First-principles data

* tetragonal Al2SiSe (110) surface [I-42d, #122], 10.1 Å thin film: HSE03 EA 4.45 eV
* Sn2PtS5Se, V_Sn[0] (next to 6 S) in a sheet, supercell of 27 atoms: optB88-vdW (remark: doubtful) EA 4.80 eV
* monoclinic Ca2LaSbO6 (001) surface [P21/c, #14], 8.2 Å thin film: HSE06 hybrid DFT (remark: doubtful: the cells may differ in a second way, such as a distortion that only some of them made, so their differences needn't come from the stated change) EA 1.15 eV
* Mo4Te5Se2S, two-dimensional crystal: GGA-PBEsol (remark: doubtful) EA 3.74 eV